Calculated properties

compound & symmetry & system & functional & remark & result \\
\hline
wurtzite AlN with 33.3% Gd on the cation sublattice & - & -1% biaxially strained (0001) film, disorder represented by a single Al₃₂Gd₁₆N₄₈ SQS, concerted polarization flip through the flat-layered hexagonal structure & r2SCAN+rVV10 & - & spontaneous polarization (half the charge switched along c) 113.8 μC/cm²; mean travel of the anions relative to the cations 1.215 Å; effective charge of an anion over its travel -2.94 e \\
a free-standing (101) film of 5 cation layers cut from tetragonal (P42/nmc) Hf0.5Zr0.5O2 & - & indexed on a 3.6 × 3.6 × 5.2 Å cell, Hf and Zr in alternate planes, with 4 H2O taken up on each face per 45 Å² cell & r2SCAN+rVV10 & the same calculation in HSE06 missed its lab check; it may have no barrier to the lower form; sensitive to the arrangement of H; only metastable; the k-mesh can miss a band edge & ionisation energy (from the bulk band edge, face with the higher vacuum level) 5.80 eV; ionisation energy (from the bulk band edge, face with the lower vacuum level) 5.77 eV \\
amorphous oxide with a metal composition of In:Ga:Zn = 2:2:1 & - & O atom (bonded to 1 In, 1 Ga and 1 Zn; 3.16 Å from the defect) at interstitial H (charge -1; as a hydroxyl; nearest metals In at 2.6 Å, In at 2.6 Å, In at 2.8 Å, Zn at 3.1 Å and In at 3.2 Å) & LAK on r2SCAN geometries & such values missed their lab check; a learned potential made the glass; metals trap two of the electrons, and in HSE06 such forms are almost never as stable as charge +1; includes a lasting rearrangement of the glass & quadrupole coupling C_Q of ¹⁷O 4.11 MHz \\
cubic BAs & #216 & Mg-for-B substitution (Mg_B), q = -1, defect density 1×10²⁰ cm⁻³, without phonon-carrier scattering & PBEsol (partly with r2SCAN force constants) + T-matrix and Boltzmann transport & the same calculation in r2SCAN missed its lab check on dopants that give free carriers & lattice thermal conductivity at 200 K 169 W/(m K); lattice thermal conductivity at 400 K 106 W/(m K); lattice thermal conductivity at 600 K 83.9 W/(m K) \\
cation-deficient wurtzite Al₀.₆₇Sc₀.₃₃N with 6.25% of cation sites vacant to compensate Si on 18.8% of cation sites & - & no applied stress, one SQS realization with cell contents Al₂₀Sc₁₆Si₉N₄₈ & r2SCAN+rVV10 & - & effective coordination number of N 3.3; mean bond length of N 1.892 Å \\
non-crystalline Al₂O₃ with 7.2 surface OH groups per square nanometer & - & reaction O-H* + Mo(NtBu)2(NMe2)2 → O-Mo(NtBu)2(NMe2)* + HNMe2 (Mo(NtBu)2(NMe2)2 = bis(tert-butylimido)bis(dimethylamido)molybdenum) at a full inhibitor layer of butylphosphonic acid (bound by BuPO3H2 + OH* → PC4H10O3* + H2O; 5.4 per nm²), less one molecule per cell,, supercell area of 1.11 nm² & r2SCAN+rVV10 & not checked against measurements; crowded by its periodic images; from a constrained structure, not a true saddle; one patch of a glass that a learned potential made; the reference layer relaxed to a lower form; the slab has a lower form & activation barrier (from the adsorbed state) 8.42 eV \\
beta-Ga₂O₃ & - & C–Cl defect pair (C_O–Cl_O), charge-state-specific ground-state geometry & DFT-HSE06 & its two charges lie on unlike sites or axes; not checked against measurements & transition level above the valence band top at a hydrostatic volume change of -1.5% (+1/-1) 3.257 eV; transition level above the valence band top at a hydrostatic volume change of +1.5% (+1/-1) 3.180 eV; transition level above the valence band top at -2% biaxial strain in the (001) plane (+1/-1) 3.146 eV; transition level above the valence band top at +2% biaxial strain in the (001) plane (+1/-1) 3.186 eV; transition level above the valence band top at -1% strain under uniaxial stress along [100] (+1/-1) 3.204 eV; transition level above the valence band top at +1% strain under uniaxial stress along [100] (+1/-1) 3.228 eV \\
monoclinic ZrO₂ & - & Co-for-Zr substitution (Co_Zr), charge-state-specific ground-state geometry & DFT-HSE06 & the supercell may bias an open shell's anisotropy; not checked against measurements & change in formation energy at a hydrostatic volume change of -1.5% (charge 0) -31 meV; change in formation energy at a hydrostatic volume change of +1.5% (charge 0) 34 meV; change in formation energy at -2% biaxial strain in the (001) plane (charge 0) -212 meV; change in formation energy at +2% biaxial strain in the (001) plane (charge 0) 156 meV; change in formation energy at -1% strain under uniaxial stress along [100] (charge 0) -7 meV; change in formation energy at +1% strain under uniaxial stress along [100] (charge 0) 7 meV \\